DFT results

With TASK, we obtain for an O vacancy defect near the interface of an amorphous Al₂O₃ film with a β-Ga₂O₃(2̄01) substrate (3.1 Å into the amorphous Al2O3 from interface 1, at a site bonded to 3 Al) (remark: one site in one model; one charge is only metastable; a lower structure may be missing; the same calculation in HSE06 missed its lab check) a thermodynamic transition level ε(+2/+1) relative to the β-Ga₂O₃ VBM of 4.63 eV.